Calculated properties

Q: What does PET-OMAD-S+D3(BJ) (machine-learned potential) give for a 2D form of ordered Hf0.5Zr0.5S2 (C2/m) (1 ML)?
A: The ΔEf is -1.55 eV per atom.

Task: estimate the LDA result for NiGe (R-3m).
Answer: ΔEf -0.05 eV per atom